Q: What does HSE06+D3(BJ) give for tetragonal Nb3S2 (#139)?
A: The incompressibility is 164 GPa.

Task: estimate the r²SCAN+SOC result for NbMoAs2 (Imm2).
Answer: atomic volume 16.8 A^3/atom

Q: What does PBEsol give for triclinic InFeBr6 (#2)?
A: The incompressibility is 27 GPa.

Task: estimate the r²SCAN result for orthorhombic GeSi5 (#44).
Answer: polycrystalline shear wave velocity 4.845 km s⁻¹ and θ_D from elastic constants 582.4 K

Q: What does r²SCAN give for hexagonal ScGaAl (#187)?
A: The cell parameter a is 4.355 angstrom, the length of lattice vector c is 3.234 angstrom, the D_calc is 4.429 g/cm3 and the avg. NN distance r_NN is 2.673 angstrom.

Q: What does r²SCAN give for monoclinic Co2Ni4Pt3 (#12)?
A: The magnetic moment per atom is 0.87 μB per atom.

Q: What does PBEsol+D3 give for trigonal RbLiTeI6 (#149) (remark: doubtful: it relaxed to a cell whose proportions differ from the given one's by over 8%)?
A: The θ_D from elastic constants is 80.13 K.

Q: What does SCAN0 give for cubic Rb2AsAgCl6 (#225)?
A: The calculated bandgap is 2.89 eV.

Task: estimate the rigid-ion Morse (force field) result for orthorhombic dicalcium germanate (#55).
Answer: incompressibility 153 GPa

Q: What does PBEsol give for BeCdSe2 (Pmn21)?
A: The G_H is 27.61 GPa, the Young's modulus (Voigt–Reuss–Hill average) is 71.98 GPa, the maximum zone-centre phonon frequency ω_max of the modelled cell is 517.6 cm⁻¹, the VRH Poisson's ratio is 0.304, the polycrystalline P-wave velocity is 4.284 km s⁻¹ and the polycrystalline shear wave velocity is 2.275 km s⁻¹.

Q: What does r²SCAN+SOC give for monoclinic Pd4CuAuSn4 (#12) (remark: doubtful: it includes the strain energy of another functional's geometry)?
A: The ΔH_f is -0.34 eV/atom.

Q: What does r²SCAN give for Ca2LaNbO6 (I4/m)?
A: The relative permittivity ε_r (electronic contribution, averaged over directions) is 4.375, the n_avg (long-wavelength limit, mean over directions) is 2.091 and the optical birefringence (extraordinary minus ordinary) is 0.036.

Task: estimate the r²SCAN result for tetragonal TiRu4Al3 (#123).
Answer: ab-plane electron-phonon resistivity at 300 K 12.59 uOhm cm, 300 K lattice-scattering resistivity along c 12.93 uOhm cm, electron-phonon coupling strength λ 0.343 and electron mean free path (EMFP) at 300 K 7.708 nm

Q: What does r²SCAN give for cubic HfPdNiGa (#216)?
A: The atomic volume is 15.0 A^3/atom.

Task: estimate the PBEsol result for La2CN2O2 (P-3m1) (remark: without LO-TO splitting).
Answer: top zone-centre optical mode 2107 cm⁻¹

Task: estimate the HSE06 result for tetragonal Nb3W5 (#119) (remark: doubtful: it includes the strain energy of another functional's geometry).
Answer: ΔH_f -0.06 eV/atom